Task: estimate the DFT (r2SCAN) result for Ag$_2$AuNi (P4/mmm, no. 123) (under 4.5 GPa).
Answer: average Fermi velocity 5.124 10⁵ m/s

Task: estimate the TASK result for CaAuGe2 (Cmcm) (on the lattice of SrAuGe2).
Answer: average DOS within approximately ±0.2 eV of the Fermi level 0.323 states/eV per atom

Q: What does hybrid DFT (HSE06) give for Nb12WO33 (C2) (-0.5% biaxial strain in the (100) plane)?
A: The computed minimum direct energy gap is 3.683 eV, the energy relative to the unstrained structure is 0.570 meV per atom and the mean in-plane stress (negative in compression) is -1.309 GPa.

Task: estimate the GW (G0W0 from HSE06) result for Nb2GeO6 (C2/c) (on the lattice of Nb2SnO6).
Answer: computed minimum direct energy gap 3.554 eV